the reaction Ru(acac)2(CO)2* → Ru(CH3C(O)CHC(CH2)O)(acac)(CO)2* + H* on Ru(10-15) precovered with 5.9 Si per nm², 1.69 nm² cell, acac: acetylacetonate / harmonic transition-state theory on r2SCAN+rVV10//rev-vdW-DF2 (remark: the same calculation in rev-vdW-DF2 missed its lab check on clean surfaces' barriers; may be too fast, as any rise to the separated fragments isn't counted) / lg(k_fwd/s⁻¹) at 200 °C 9.1 / lg(k_fwd/s⁻¹) at 300 °C 9.6 / lg(k_fwd/s⁻¹) at 400 °C 9.9 / log10 of the reactive sticking coefficient at 300 °C 0.0
elementary step Ta(CH3)* → Ta(CH2)* + H* on the N-terminated (10-11) surface of ε-phase TaN / harmonic transition-state theory on rev-vdW-DF2 (remark: this method missed its lab check on barriers) / lg(k_fwd/s⁻¹) at 200 °C 8.2 / lg(k_fwd/s⁻¹) at 300 °C 8.7 / lg(k_fwd/s⁻¹) at 400 °C 9.1 / log10 of the reverse reaction rate per site in s⁻¹ at unit coverages and 300 °C 4.4
the reaction PFO* → PO* + F* on Co(0001) / harmonic transition-state theory on r2SCAN+rVV10//rev-vdW-DF2 (remark: the same calculation in rev-vdW-DF2 missed its lab check on barriers) / lg(k_fwd/s⁻¹) at 200 °C 4.8 / lg(k_fwd/s⁻¹) at 300 °C 6.3 / lg(k_fwd/s⁻¹) at 400 °C 7.4 / log10 of the reverse reaction rate per site in s⁻¹ at unit coverages and 300 °C 4.5
the reaction HBr* → Br* + H* on Sc/Si-terminated ScSi(010) (axes c < a < b) / harmonic transition-state theory on RPBE//rev-vdW-DF2 (remark: the saddle is mainly another motion than the bond's breaking) / lg(k_fwd/s⁻¹) at 200 °C 12.0 / lg(k_fwd/s⁻¹) at 300 °C 12.1 / lg(k_fwd/s⁻¹) at 400 °C 12.2 / log10 of the reverse reaction rate per site in s⁻¹ at unit coverages and 300 °C -10.5 / log10 of the reactive sticking coefficient at 300 °C -2.2
reaction AlH(CH3)2* → Al(CH3)2* + H* on Al-terminated RuAl(100) precovered with 1.9 chd per nm², 1.61 nm² cell, chd: 1,3-cyclohexadiene / harmonic transition-state theory on optB88-vdW//rev-vdW-DF2 (remark: the same calculation in rev-vdW-DF2 missed its lab check on clean surfaces' barriers; the program warned about an electronic state) / lg(k_fwd/s⁻¹) at 200 °C 3.5 / lg(k_fwd/s⁻¹) at 300 °C 5.3 / lg(k_fwd/s⁻¹) at 400 °C 6.6 / log10 of the reverse reaction rate per site in s⁻¹ at unit coverages and 300 °C 11.3 / common logarithm of the reaction probability per surface collision from the gas phase at 300 °C, layer blocking not included 0.0
MoO2Cl2* dissociation into MoOCl2* and O* on Si-terminated Mo3Si(110) with 5.9 preadsorbed I atoms per nm², slab cell with a surface area of 1.35 nm² / harmonic transition-state theory on optB88-vdW//rev-vdW-DF2 (remark: the same calculation in rev-vdW-DF2 missed its lab check on clean surfaces' barriers; the barrier may be far too high, as the path may not begin at the reactant's lowest pose; the saddle has no imaginary mode on a rigid slab; the layer rearranges into a higher form than its reference, and a lower one may exist; may be too fast, as any rise to the separated fragments isn't counted) / lg(k_fwd/s⁻¹) at 200 °C 4.5 / lg(k_fwd/s⁻¹) at 300 °C 5.8 / lg(k_fwd/s⁻¹) at 400 °C 6.8 / common logarithm of the reaction probability per surface collision from the gas phase at 300 °C, layer blocking not included -6.8
reaction SiH3N(CH3)2* → N(CH3)2* + SiH3* on Si-terminated tetragonal MoSi2(112) precovered with 3.6 (Cp) per nm², slab cell with a surface area of 1.65 nm² / harmonic transition-state theory on r2SCAN+rVV10//rev-vdW-DF2 (remark: the same calculation in rev-vdW-DF2 missed its lab check on clean surfaces' barriers; the layer rearranges into a higher form than its reference, and a lower one may exist; the search may have missed a lower arrangement of the layer; may be too fast, as any rise to the separated fragments isn't counted) / lg(k_fwd/s⁻¹) at 200 °C -5.1 / lg(k_fwd/s⁻¹) at 300 °C -2.4 / lg(k_fwd/s⁻¹) at 400 °C -0.6 / common logarithm of the reaction probability per surface collision from the gas phase at 300 °C, layer blocking not included -15.5
reaction chd* → cyclo[CH2CHCHCHCHCH]* + H* on Mo(110) precovered with 2.3 acac per nm², 1.75 nm² cell, acac: acetylacetonate, chd: 1,3-cyclohexadiene / harmonic transition-state theory on r2SCAN+rVV10//rev-vdW-DF2 (remark: the same calculation in rev-vdW-DF2 missed its lab check on clean surfaces' barriers; the layer has a lower arrangement that the search missed; may be too fast, as any rise to the separated fragments isn't counted) / lg(k_fwd/s⁻¹) at 200 °C 10.6 / lg(k_fwd/s⁻¹) at 300 °C 11.0 / lg(k_fwd/s⁻¹) at 400 °C 11.3
SiCl3OC(CH3)(CHC(CH3)(O))(a) → SiCl2OC(CH3)(CHC(CH3)(O))(a) + Cl(a) over NiSi(010) (Ni/Si-terminated, axes b < a < c) / harmonic transition-state theory on optB88-vdW//rev-vdW-DF2 (remark: the same calculation in rev-vdW-DF2 missed its lab check on barriers; a lower, chelated state may have been missed) / lg(k_fwd/s⁻¹) at 200 °C 5.6 / lg(k_fwd/s⁻¹) at 300 °C 6.9 / lg(k_fwd/s⁻¹) at 400 °C 7.8
reaction AlCl3* → AlCl2* + Cl* on Al-terminated γ-TiAl(110) precovered with 6.6 I per nm², slab cell with a surface area of 1.37 nm² / harmonic transition-state theory on optB88-vdW//rev-vdW-DF2 (remark: the same calculation in rev-vdW-DF2 missed its lab check on clean surfaces' barriers; the surface itself rearranges; the barrier may be far too high, as the path may not begin at the reactant's lowest pose; may include a further rebuilding of the surface; may be too fast, as any rise to the separated fragments isn't counted) / lg(k_fwd/s⁻¹) at 200 °C 1.5 / lg(k_fwd/s⁻¹) at 300 °C 3.3 / lg(k_fwd/s⁻¹) at 400 °C 4.5
the reaction H2O2* → 2 OH* on Ir(111) precovered with 7.8 Cl per nm², 1.03 nm² cell / harmonic transition-state theory on RPBE//rev-vdW-DF2 (remark: the layer rearranges into a higher form than its reference, and a lower one may exist; the saddle has no imaginary mode on a rigid slab; the search may have missed a lower arrangement of the layer; the saddle is mainly another motion than the bond's breaking; the reactant is unbound in this method, so this means little) / lg(k_fwd/s⁻¹) at 200 °C 10.2 / lg(k_fwd/s⁻¹) at 300 °C 10.6 / lg(k_fwd/s⁻¹) at 400 °C 11.0
reaction Sc(Me-amd)Cp2* + H* → ScCp2* + HMe-amd* on Al/Sc-terminated Al3Sc(111) precovered with 6.9 H per nm², 2.03 nm² cell, HMe-amd: N,N'-dimethylacetamidine, Me-amd: N,N'-dimethylacetamidinate / harmonic transition-state theory on r2SCAN+rVV10//rev-vdW-DF2 (remark: the same calculation in rev-vdW-DF2 missed its lab check on clean surfaces' barriers; the layer rearranges into a higher form than its reference, and a lower one may exist; the search may have missed a lower arrangement of the layer; only an estimate, as no saddle converged; may be too fast, as any rise to the separated fragments isn't counted) / log10 of the forward rate constant in site⁻¹ s⁻¹ at 200 °C and unit coverages -16.3 / log10 of the forward rate constant in site⁻¹ s⁻¹ at 300 °C and unit coverages -11.4 / log10 of the forward rate constant in site⁻¹ s⁻¹ at 400 °C and unit coverages -8.0
reaction of adsorbed cyclo[CCHCHCHCH] with adsorbed O to adsorbed cyclo[CCCHCHCH] and OH on Rh(100) / harmonic transition-state theory on RPBE//rev-vdW-DF2 / log10 of the forward rate constant in site⁻¹ s⁻¹ at 200 °C and unit coverages 1.0 / log10 of the forward rate constant in site⁻¹ s⁻¹ at 300 °C and unit coverages 3.0 / log10 of the forward rate constant in site⁻¹ s⁻¹ at 400 °C and unit coverages 4.4 / log10 of the reverse reaction rate per site in s⁻¹ at unit coverages and 300 °C 2.8
reaction Co(iPr-dad)2* → Co(iPr-dad)* + iPr-dad* on Si-terminated CoSi2(111) precovered with 2.0 N(CH3)2 per nm², 1.49 nm² cell, iPr-dad: 1,4-diisopropyl-1,4-diazabutadiene / harmonic transition-state theory on optB88-vdW//rev-vdW-DF2 (remark: the same calculation in rev-vdW-DF2 missed its lab check on clean surfaces' barriers; the barrier may be too high, as the path starts above the reactants' lowest state; DFT didn't follow the whole path; may be too fast, as any rise to the separated fragments isn't counted) / lg(k_fwd/s⁻¹) at 200 °C -8.9 / lg(k_fwd/s⁻¹) at 300 °C -5.7 / lg(k_fwd/s⁻¹) at 400 °C -3.5 / common logarithm of the reaction probability per surface collision from the gas phase at 300 °C, layer blocking not included -13.2
Al(CH3)3Br* dissociation to Al(CH3)3* + Br* on the (110) face of Al-terminated D0₂₃ (ZrAl3-type) ZrAl3 / harmonic transition-state theory on RPBE//rev-vdW-DF2 (remark: only an estimate, as no saddle converged) / lg(k_fwd/s⁻¹) at 200 °C 11.0 / lg(k_fwd/s⁻¹) at 300 °C 11.2 / lg(k_fwd/s⁻¹) at 400 °C 11.3 / log10 of the reverse reaction rate per site in s⁻¹ at unit coverages and 300 °C 9.6
reaction AlH3(N(CH3)3)* → AlH2(N(CH3)3)* + H* on Al/Co-terminated CoAl(110) precovered with 3.3 CH2CHCH2 per nm², slab cell with a surface area of 0.91 nm² / harmonic transition-state theory on rev-vdW-DF2 (remark: this method missed its lab check on clean surfaces' barriers; may be too fast, as any rise to the separated fragments isn't counted) / lg(k_fwd/s⁻¹) at 200 °C 10.7 / lg(k_fwd/s⁻¹) at 300 °C 11.2 / lg(k_fwd/s⁻¹) at 400 °C 11.5 / common logarithm of the reaction probability per surface collision from the gas phase at 300 °C, layer blocking not included 0.0